Computed values

A surface O atom (bonded to H and Si, and to Ta of the adsorbate; donating an H bond to O; 0.1 Å below the adsorbate-free surface's top heavy atom) beside the adsorbed product of the step O-H* + TaCl5 → O-TaCl4* + HCl on (101) face of alpha-cristobalite SiO2 carrying 4.9 hydroxyls per square nanometre as single silanols (coverage 0.61 per nm²) was studied in HSE06 ΔSCF on r2SCAN+rVV10 geometries (remark: its lab check passed, but had no case like this; the product may have lower forms), where its BE(O 1s) relative to E_vac of the surface prior to adsorption (single-line experimental calibration) equals 539.35 eV and its O 1s CLS relative to the substrate component equals 1.39 eV.